Computed values

crystal, symmetry, theory, result
tetragonal TiNiPdAu, "I-4m2, No. 119", DFT-r2SCAN, elastic tensor component C11 239 GPa; elastic tensor component C12 185 GPa; elastic tensor component C13 151 GPa; elastic tensor component C33 281 GPa; elastic tensor component C44 94.3 GPa; elastic tensor component C66 116 GPa
monoclinic Sr2PdRhO6, "C2/m, No. 12", DFT-r2SCAN, elastic tensor component C44 46.8 GPa; elastic tensor component C55 83.2 GPa; elastic tensor component C66 34.0 GPa; elastic tensor component C15 2.5 GPa; elastic tensor component C25 -22.0 GPa; elastic tensor component C35 -11.0 GPa